First-principles data

Crystal, Space group, System, Theory, Remark, Result
TiMo15, Pm-3m, -, optB86b-vdW, doubtful, density of states within about 0.4 eV of the Fermi level 0.546 states/eV per atom
CuPS3, C2/m, "C2/m-ordered, unlike-pair fraction 43%", GGA-PBEsol, -, density of states within about 0.4 eV of the Fermi level 0.362 states/eV per atom; energy relative to the C2/m order with 57% unlike pairs 178 meV/atom
Sc8TeO3, I4mm, -, GGA-PBEsol, -, density of states within about 0.4 eV of the Fermi level 0.937 states/eV per atom
Mn2Rh5Cu, I4/mmm, -, r²SCAN-L, not the ground state, density of states within about 0.4 eV of the Fermi level 1.190 states/eV per atom; largest spin moment on one atom 3.315 μB
Si5C, P2/m, -0.75% isotropic strain within the (001) plane, revTPSS, -, density of states within about 0.4 eV of the Fermi level 0.115 states/eV per atom
U2Ni3Al, P63/mmc, -, GGA-PBEsol, -, density of states within about 0.4 eV of the Fermi level 1.794 states/eV per atom; spin polarisation near the Fermi level 17.94 %; largest spin moment on one atom 0.808 μB
CoNi7Si2Ge2, Pm, -, SG4, -, density of states within about 0.4 eV of the Fermi level 0.462 states/eV per atom
MnRh2In4, P4/mmm, -, r²SCAN+rVV10, -, density of states within about 0.4 eV of the Fermi level 0.427 states/eV per atom; largest spin moment on one atom 3.921 μB
ZrTiVN3, P-3m1, P-3m1 order with 0% unlike pairs, rSCAN, -, density of states within about 0.4 eV of the Fermi level 0.573 states/eV per atom
Sn4BiAs2, P1, -, HSE, -, density of states within about 0.4 eV of the Fermi level 0.127 states/eV per atom
Ni12AlSb3, P4/mmm, in the Ni12AlAs3 lattice, HSEsol, -, density of states within about 0.4 eV of the Fermi level 0.328 states/eV per atom
Mg3Y3Hg3TlIn2, Imm2, +0.75% shear strain between [010] and [001], N12, -, density of states within about 0.4 eV of the Fermi level 0.336 states/eV per atom
Zr3TaV8, R3m, -, GGA-PBEsol, -, density of states within about 0.4 eV of the Fermi level 1.614 states/eV per atom
Fe6InGa3Al2, Cm, -, r²SCAN, -, density of states within about 0.4 eV of the Fermi level 0.576 states/eV per atom; spin polarisation near the Fermi level -44.65 %; largest spin moment on one atom 2.629 μB
Ir2CoPt, P4mm, uudd state, r²SCAN, -, density of states within about 0.4 eV of the Fermi level 1.021 states/eV per atom; largest spin moment on one atom 1.969 μB
Zr2VAl3, R-3m, (0001)-layered antiferromagnetic order, DFT-LDA, -, density of states within about 0.4 eV of the Fermi level 0.805 states/eV per atom; largest spin moment on one atom 1.527 μB
In12C2P3N, P1, +2.4% isotropic strain within the (001) plane, r²SCAN, -, "density of states within about 0.4 eV of the Fermi level 0.247 states/eV per atom; energy relative to the unstrained cell 6.253 meV/atom; mean in-plane stress, positive in tension 2.060 GPa"
Ga3Al3N5Sb, Pmm2, -, DFT-LDA, -, density of states within about 0.4 eV of the Fermi level 0.114 states/eV per atom
ordered Hf0.25Ti0.25Zr0.5TaGe, P4mm, uniaxial strain ∥ [100]: -1%, GGA-PBEsol, -, "density of states within about 0.4 eV of the Fermi level 0.527 states/eV per atom; energy relative to the unstrained cell 0.431 meV/atom; uniaxial stress, positive in tension -0.602 GPa"
NbW2S8, P-3m1, -, vdW-DF2, doubtful: it relaxed to a cell whose proportions differ from the given one's by over 8%, density of states within about 0.4 eV of the Fermi level 0.424 states/eV per atom
Co3PdTe8, C2/m, uniaxial strain ∥ [010]: -0.8%, r²SCAN, -, "density of states within about 0.4 eV of the Fermi level 0.454 states/eV per atom; energy relative to the unstrained cell 0.360 meV/atom; uniaxial stress, positive in tension -0.653 GPa"
Ti6P3Se4S2, C2/m, -, BEEF-vdW, -, density of states within about 0.4 eV of the Fermi level 0.411 states/eV per atom
WCo3, R-3m, -, GGA-PBEsol, -, density of states within about 0.4 eV of the Fermi level 0.838 states/eV per atom; spin polarisation near the Fermi level -4.72 %; largest spin moment on one atom 0.277 μB
Si6C5Sn, P3m1, at 0.5 gigapascals, r²SCAN+rVV10, -, density of states within about 0.4 eV of the Fermi level 0.223 states/eV per atom
Sr2PtAuGa12, I4/mmm, "+3% biaxial strain in the (100) plane, other dimensions held", r²SCAN+SOC, -, density of states within about 0.4 eV of the Fermi level 0.290 states/eV per atom
Mn4Bi3, C2/m, -, HISS, -, density of states within about 0.4 eV of the Fermi level 0.255 states/eV per atom; spin polarisation near the Fermi level 18.07 %; largest spin moment on one atom 4.391 μB
Cr5B3, I4/mcm, -0.75% isotropic strain within the (001) plane, r²SCAN+rVV10, -, density of states within about 0.4 eV of the Fermi level 0.754 states/eV per atom
V5Rh6Ni, Immm, uniaxial strain ∥ [100]: -3%, r²SCAN+rVV10, -, density of states within about 0.4 eV of the Fermi level 0.938 states/eV per atom
La2SbSe, Fd-3m, -, OFR2, "doubtful: differences from other cells or methods may come from unequal k-meshes, smearings or other settings", density of states within about 0.4 eV of the Fermi level 0.470 states/eV per atom
Zr8C4O, P-4m2, +1% isotropic strain within the (001) plane, WC, -, density of states within about 0.4 eV of the Fermi level 0.555 states/eV per atom
CoNiAl12, P-1, +2.4% uniaxial strain along [001], HSEsol, -, density of states within about 0.4 eV of the Fermi level 0.296 states/eV per atom
MnGaGe, P4/nmm, no spin, DFT-LDA, -, density of states within about 0.4 eV of the Fermi level 0.993 states/eV per atom